LiMg3CoO5 in R3m / r2SCAN+rVV10 / formation energy per atom: -2.41 eV atom⁻¹